Computed values

PBEsol predicts that rock-salt scandium monosulfide [Fm-3m, cubic] (+1.6% uniaxial strain along [001]) has a resistivity times mean free path, ρλ (in the basal plane) of 8.343 10⁻¹⁶ Ω m², a resistivity times mean free path, ρλ (along c) of 8.655 10⁻¹⁶ Ω m², an energy relative to the unstrained cell of 3.195 meV/atom and a uniaxial stress, positive in tension of 3.705 GPa.
PBEsol predicts that tetragonal CsInSe2 [I4/mcm, tetragonal] has a static dielectric constant of 9.